crystal, space group, system, functional, remark, result
Pb₂SbNbO₆, No. 38, "+2.4% biaxial strain in (001), no Poisson relaxation", SevenNet-0 (machine-learned potential), -, "energy relative to the unstrained cell 10.71 meV/atom; mean in-plane stress, positive in tension 4.060 GPa"
cubic gallium(III) phosphide, -, +2% axial strain along [110] at fixed cross-section, PET-OMat-S (machine-learned potential), -, lowest optical phonon at the zone centre (negative if imaginary) 332.8 cm⁻¹
K₂ZrMoS₆, No. 123, under an applied pressure of 6 GPa, DFT (PBE), -, volume 22 Å³ per atom
Pt3Cd3Ge2, Pmm2, -, DFT (PBE), doubtful, density of states within about 0.2 eV of the Fermi level 0.296 states/eV per atom